## α-cristobalite SiO2(101) with 4.9 single silanols per nm², band of the torsion of CH3 bonded to C (one mode per cell) at the reacting site after the step O-H* + Si(nPr)Cl3 → O-Si(nPr)Cl2* + HCl, 1.6 nm² cell
rev-vdW-DF2 results
remark: such values missed their lab check in r2SCAN+rVV10; the product may have lower forms; less sure, as it couples to atoms that were held
harmonic normal-mode frequency: 263 cm⁻¹

## an O vacancy in amorphous InGaZnO4, 168-atom sample no. 2
HISS results
remark: a learned potential made the glass; not checked against measurements
percolation barrier for migration, referenced to the deepest site, charge +2: 1.58 eV

## amorphous HfO2 with 6.7 OH per nm², (cyclopentadienyl)tris(dimethylamido)hafnium adsorbed on a full inhibitor layer of hexanethiol (bound by HexSH + OH* → C6H13S* + H2O; 4.2 per nm²), 1.19 nm² cell, gas at 10 Pa
transition-state theory on r2SCAN+rVV10 results
remark: not checked against measurements; one patch of a glass that a learned potential made; with estimated vibrations
log10(θ) at adsorption-desorption equilibrium for the intact molecule, 250 °C, reactions ignored: -9.4

## CCHCO(a) → CHC(a) + CO(a) on the ruthenium (0001) surface
harmonic transition-state theory on r2SCAN+rVV10//rev-vdW-DF2 results
remark: the same calculation in rev-vdW-DF2 missed its lab check on barriers
lg(k$_{fwd}$/s⁻¹) at 200 °C: 4.8
lg(k$_{fwd}$/s⁻¹) at 300 °C: 6.4
lg(k$_{fwd}$/s⁻¹) at 400 °C: 7.6
300 °C reverse rate constant per site at unit coverages, log10(k/s⁻¹): -0.8